{"formula": "Ta₂NbMoP₄", "sg": "#156", "case": "+3% biaxial strain in the (0001) plane", "xc": "PET-OMAD-S (machine-learned potential)", "average volume per atom [Å3/atom]": 15.6}
{"formula": "ordered CdSn₀.₅Ge₀.₅As₂", "sg": "#1", "xc": "DFT (LDA)", "average DOS within approximately ±0.4 eV of the Fermi level [states/eV per atom]": 0.174, "ΔE relative to the I4̄ configuration [meV atom⁻¹]": 55.84}
{"formula": "Sc₄Mn₇Al", "sg": "#164", "case": "-2% uniaxial strain along [11-20]", "xc": "DFT (r2SCAN)", "a-axis length [Å]": 4.870, "c lattice constant [Å]": 8.305, "mass density [g/cc]": 5.845, "average nearest-neighbour interatomic distance [Å]": 2.526, "shortest Mn nearest-neighbour distance [Å]": 2.311, "d_max from Mn to its first coordination shell [Å]": 3.042}
{"formula": "TaSbO₅", "sg": "#107", "case": "at 4.5 GPa", "xc": "optB88-vdW", "calculated lowest direct band-gap energy E_dir [eV]": 1.976}